Calculated properties

1. GeAs2Te4 (R-3m): r²SCAN+D4 shear modulus 27 GPa, Young's modulus 65 GPa
2. FeNiB2 (Pmc2_1, No. 26): r²SCAN bulk modulus 255 GPa
3. BiGeTe3 (R-3, No. 148), temperature: 900, bands: hse06, carriers: holes, doping: 19: strained cells' stresses (r²SCAN+rVV10) longitudinal modulus, as AMSET was given it 43 GPa
4. LaPd2Cd3 (P6/mmm, No. 191): PBEsol volume 20.9 Å³/atom
5. CsIn2Sb2 (I4/mmm), (105) surface: r²SCAN+rVV10 work function 3.29 eV
6. ordered AlSb0.75As0.25 (311) (P-43m, No. 215): r²SCAN+rVV10 surface energy 0.92 J/m2
7. NASICON-type MnTi4(PO4)6: r²SCAN (remark: the magnetic order is undecided) magnetic moment 0.14 μB/atom
8. C11b NbSi2 (I4/mmm): r²SCAN density 5.63 g/cm³, energy above competing phases 116 meV/atom, cohesive energy 5.68 eV/atom, states at Fermi level 0.28 per eV per atom [measured: NbSi2 (P6222): density 5.69 g/cm³]
9. ordered BeGe0.5Si0.5N2 (I-4, No. 82): r²SCAN density 4.13 g/cm³, energy above competing phases 7 meV/atom, cohesive energy 5.47 eV/atom
10. Ta4ZnGaC (F-43m, No. 216): r²SCAN formation energy -0.38 eV/atom
11. NaAg7Ta8O24 (R3, No. 146): r²SCAN magnetic moment 0.00 μB/atom
12. MnCo2Al3 (P-3m1): r²SCAN lead of parallel spins over the best other order 9 meV per magnetic atom
13. W3C (R-3c): r²SCAN shear modulus 83 GPa, Young's modulus 231 GPa
14. MoSi2N4 (P6_3/mmc, No. 194): r²SCAN shear modulus 80 GPa, Young's modulus 193 GPa
15. delafossite CuFeO2 (R-3m), gap: own, wavelength: 365, period: 100, width: 30, height: 150: r²SCAN+U, with independent particles film's refractive index n at 365 nm 2.84, film's extinction coefficient k at 365 nm 1.14
16. CaScTe2 (R-3m, No. 166): r²SCAN formation energy -1.57 eV/atom
17. ordered Cs2Mg1.5Hg1.5Te4 (I222, No. 23): r²SCAN+rVV10 volume 37.4 Å³/atom
18. DyZnGa (P6_3/mmc, No. 194): r²SCAN (remark: 4f moments left out) magnetic moment 0.00 μB/atom
19. ZnGaGeN3 (P2_1, No. 4): r²SCAN magnetic moment 0.00 μB/atom
20. Ca2TeBr2 (P-3m1, No. 164): HSE06+D3 theoretical band gap 3.33 eV
21. epsilon-niobium mononitride (10-10): r²SCAN work function 3.34 eV [measured: NbN (phase not stated): work function 3.92 eV]
22. Tl2MgS4 (Fd-3m, No. 227): r²SCAN+rVV10 volume 23.7 Å³/atom
23. lithium gallium ditelluride (LiGaTe2) (P3m1, No. 156): r²SCAN+rVV10 volume 28.8 Å³/atom
24. TlYS2 (R-3m), carriers: both: a model fitted to full electron-phonon transport (PBEsol, on bands fitted to HSE06's) best power factor with holes, as a mean over directions, by a model fitted to full matrix elements 2.9 μW/(cm K²)
25. CdSnI6 (10-14) (R3, No. 146): r²SCAN+rVV10 (remark: may be polar) surface energy 0.22 J/m2
26. Ti3GaC2 (P6_3/mmc, No. 194): r²SCAN shear modulus 137 GPa, Young's modulus 325 GPa
27. Ca5Sm2Rh (C2/m, No. 12): PBEsol formation energy -0.15 eV/atom
28. K4CuIn5Se10 (Cc, No. 9): HSE06 theoretical band gap 2.48 eV
29. Li2SiSb (P4/mmm, No. 123): r²SCAN volume 17.7 Å³/atom
30. ordered Mg0.5Cd0.5Sb2 (F222, No. 22), temperature: 300: r²SCAN+rVV10 lattice thermal conductivity along c at 300 K by the Boltzmann equation in r2SCAN 2.21 W/(m K)
31. Mg4In (I4/m): r²SCAN bulk modulus 43 GPa
32. Cu3GeTa2NbO11 (C2/c): HSE06 lattice thermal conductivity along a at 300 K by the Boltzmann equation in HSE06 2.42 W/(m K), lattice thermal conductivity along b at 300 K by the Boltzmann equation in HSE06 2.32 W/(m K), lattice thermal conductivity along c at 300 K by the Boltzmann equation in HSE06 2.92 W/(m K), free path beyond which half of the heat is carried at 300 K by the Boltzmann equation in HSE06 4.9 nm, mean lattice thermal conductivity with one isotope of each element at 300 K by the Boltzmann equation in HSE06 2.55 W/(m K), share of the heat-carrying phonons' scattering that is by four-phonon collisions at 300 K by the Boltzmann equation in HSE06 18.0 %